Q: What does r2SCAN give for Ca2La2Pt3 (#166)?
A: The reflectance at 450 nm is 43 %, the reflectance at 550 nm is 38 %, the reflectance at 633 nm is 41 % and the reflectance at 650 nm is 46 %.

Task: estimate the r2SCAN result for Ni3PtGa4 (#146).
Answer: reflectance at 450 nm 49 %, reflectance at 550 nm 55 %, reflectance at 633 nm 55 % and reflectance at 650 nm 54 %